## monoclinic barium gallate [Cc, monoclinic]
DFT-PBEsol results
density: 5.147 g/cm³
mean distance to the nearest neighbour: 1.960 Å
lattice constant a: 5.345 Å
lattice constant b: 9.297 Å
lattice constant c: 8.850 Å
β of the conventional cell: 90.03 °